{"formula": "Si (elemental silicon)", "case": "pair made of substitutional Zn and substitutional Zn (ZnSi–ZnSi), charge -1, spin 1/2, about C2h symmetry, nucleus: Si with 4 Si at 2.34 to 2.36 Å, 2.34 Å from the atom with the most spin, mean of 4 alike", "xc": "HSE06 hybrid DFT", "remark": "probably depends on the cell's size; the isotropic part lacks core polarization", "principal ²⁹Si hyperfine value (smallest in size) [MHz]": -3.28, "principal ²⁹Si hyperfine value (middle in size) [MHz]": 3.81, "principal ²⁹Si hyperfine value (largest in size) [MHz]": 4.17}
{"formula": "3C-SiC", "sg": "F-43m", "case": "vacancy of C next to a vacancy of Si, 3C polytype, charge -1, spin 1/2, about Cs symmetry, nucleus: Si with 4 C at 1.83 to 1.91 Å, 1.83 Å from the atom with the most spin", "xc": "HSE06 hybrid DFT", "remark": "the isotropic part lacks core polarization", "principal ²⁹Si hyperfine value (smallest in size) [MHz]": 28.9, "principal ²⁹Si hyperfine value (middle in size) [MHz]": 29.0, "principal ²⁹Si hyperfine value (largest in size) [MHz]": 30.9}